Calculated properties

Crystal & System & Functional & Remark & Result \\
\hline
orthorhombic Pca2₁ ZrO2 & (011) film at +1% biaxial strain & r²SCAN+rVV10 & - & average first-shell bond length of Zr 2.151 Å; average first-shell bond length of O 2.150 Å \\
monoclinic (P21/c) ZrO2 with Mg on 3.12% of the cation sites and Mo on 3.12% of the cation sites & stress-free, one quasi-random Zr30MgMoO64 cell & r²SCAN+rVV10 & - & average first-shell bond length of Zr 2.139 Å \\
perovskite (BaZrO3)_8 cell with Mg occupying 1 and Ta occupying 2 of the Zr positions & lowest arrangement found, stress-free, space group P4/mmm & r²SCAN+rVV10 & not checked against measurements; its symmetry isn't settled & average bond length dav of Zr 2.091 Å; minimum bond length around Zr 2.047 Å; effective number of neighbours coordinating zirconium 6; Δr_max(Zr) from the ideal site 0.00 Å; Δr_max(O) from the ideal site 0.11 Å \\